First-principles data

Formula & Symmetry & Functional & RPA-corrected mean E_vac for a set of vacancies [eV] \\
\hline
B2 ScAg & Pm-3m & r²SCAN with the RPA's correction & 1.62 \\
PdCu₇ & Fm3̄m & r²SCAN with the RPA's correction & 1.30 \\
FeSi-type ReSi & - & r²SCAN with the RPA's correction & 1.67 \\
Pd3Hg & I4/mmm & r²SCAN with the RPA's correction & 1.40 \\
FeCo₅ & Cmmm & r²SCAN with the RPA's correction & 1.99 \\
alpha-MgPd₃ & - & r²SCAN with the RPA's correction & 1.54 \\
LiNiBi₂ & P3̄m1 & r²SCAN with the RPA's correction & 1.08 \\
NaPt3Ga2 & P6/mmm & r²SCAN with the RPA's correction & 1.30 \\
ScGe & Cmcm & r²SCAN with the RPA's correction & 1.81 \\
MnNi₆Al & P4/mmm & r²SCAN with the RPA's correction & 1.63 \\
NiPdSi₂ & Pmc2₁ & r²SCAN with the RPA's correction & 1.19 \\
NiPd₂ & I4/mmm & r²SCAN with the RPA's correction & 1.72 \\